Calculated properties

crystal & symmetry & system & theory & remark & total spin moment per cell [μ_B] & highest spin moment of any atom [μ_B] \\
\hline
silicon-I & - & substitutional chlorine atom (ClSi), 1/32 substitution & EV93 & doubtful: the moment doesn't fit the electron count, so bands are partly filled on this k-mesh & 0.555 & 0.051 \\
Cd6S5Se & C222 & substitutional phosphorus impurity at the sulfur site (PS) (site 2 of 3), 1/10 substitution & DFT (LDA) & doubtful & 0.186 & 0.099 \\
NaAuI4O12 & P1 & substitutional zirconium impurity at the iodine site (ZrI) (site 2 of 4), 1/8 substitution & vdW-DF2 & - & 1 & 0.243 \\
ordered MoS0.5Te1.5 & Pmm2 & neutral sulfur antisite on the molybdenum site (SMo) (site 1 of 4), periodic cell with 24 atoms & r²SCAN+rVV10 & doubtful: the moment doesn't fit the electron count, so bands are partly filled on this k-mesh & 1.371 & 1.016 \\
CaMn2NAs & Cmcm & neutral calcium vacancy defect (VCa), periodic cell with 30 atoms & r²SCAN+rVV10 & doubtful: the moment doesn't fit the electron count, so bands are partly filled on this k-mesh & 0.760 & 3.285 \\
Sn3SeTe2 & P-3m1 & substitutional chlorine impurity at the selenium site (ClSe), 1/4 substitution & DFT (r2SCAN) & doubtful: the moment doesn't fit the electron count, so bands are partly filled on this k-mesh & 0.551 & 0.026 \\
zinc blende gallium nitride & - & substitutional manganese impurity at the gallium site (MnGa), 1/16 substitution & DFT (LDA) & - & 4 & 3.356 \\
LiMnAsO5 & P-1 & neutral arsenic antisite on the manganese site (AsMn) (site 1 of 2), periodic cell with 32 atoms & DFT (r2SCAN) & - & 4 & 3.216 \\